Compound; Symmetry; Case; Functional; Remark; Result
titanium mononitride; P-62m, no. 189; on the lattice of TiO; SCAN; -; DOS within ~0.2 eV of EF 0.680 states/eV per atom
Hf1 Nb3 P2; I4mm, no. 107; -; r²SCAN; -; "DOS within ~0.2 eV of EF 0.553 states/eV per atom; direction-averaged Drude plasma frequency 4.507 eV; Drude plasma frequency for light polarized in the basal plane 4.440 eV; Drude plasma energy ħω_p along the c axis 4.637 eV; ρ × λ (directional average) 11.36 10⁻¹⁶ Ω m²; ρ0λ within the basal plane 11.98 10⁻¹⁶ Ω m²"
Ba2 Pb1 Si1 Zn2; P-6m2, no. 187; +0.75% shear strain between [1-100] and [11-20]; GGA-PBEsol; -; "DOS within ~0.2 eV of EF 0.367 states/eV per atom; strain energy Es 0.159 meV per atom; shear stress τ 0.222 GPa"
Cu1 Mo2 Pt1; Pmm2, no. 25; -; HSE12s; -; "DOS within ~0.2 eV of EF 0.441 states/eV per atom; mean magnitude of the group velocity on the Fermi surface 4.783 10⁵ m/s"
Au1 Cu4 Hf1; F-43m, no. 216; -; WC; -; DOS within ~0.2 eV of EF 0.524 states/eV per atom
Cu1 La4 Ru1; Cmmm, no. 65; -; vdW-DF; -; DOS within ~0.2 eV of EF 1.344 states/eV per atom
Ca3MgCu2; P4/mmm; -0.5% biaxial strain in the (100) plane; PBEsol+D3(BJ); -; DOS within ~0.2 eV of EF 0.827 states/eV per atom
Ag2ZnPbTe4; I-42m; at 4 GPa; WC; -; DOS within ~0.2 eV of EF 0.297 states/eV per atom
Pt1 V6 W1; I4/mmm, no. 139; -; optB88-vdW; -; DOS within ~0.2 eV of EF 0.747 states/eV per atom
As1 Pb1 Sb1 Zn1; Cc, no. 9; -; r²SCAN; -; DOS within ~0.2 eV of EF 0.061 states/eV per atom
Mo3Ir; Pm-3n; -; r²SCAN; -; DOS within ~0.2 eV of EF 1.038 states/eV per atom
Au1 Ni1 Pb2; P-3m1, no. 164; -3.6% biaxial strain in the (10-10) plane, other dimensions held; SCAN; -; "DOS within ~0.2 eV of EF 0.483 states/eV per atom; mean magnitude of the group velocity on the Fermi surface 7.811 10⁵ m/s"
Cd1 S2 Sn1; P3m1, no. 156; on the lattice of SnHgS2; DFT-LDA; doubtful: it relaxed to a cell whose proportions differ from the given one's by over 8%; "DOS within ~0.2 eV of EF 0.199 states/eV per atom; mean magnitude of the group velocity on the Fermi surface 3.579 10⁵ m/s"
Cu1 Mg1 Pd1 Y1; F-43m, no. 216; -; MS2; -; "DOS within ~0.2 eV of EF 0.624 states/eV per atom; mean magnitude of the group velocity on the Fermi surface 5.963 10⁵ m/s"
Nb1 W3; Pm-3n, no. 223; -; HSE; doubtful; DOS within ~0.2 eV of EF 0.610 states/eV per atom
LaRh2GaGe; I4mm; -; WC; -; DOS within ~0.2 eV of EF 0.509 states/eV per atom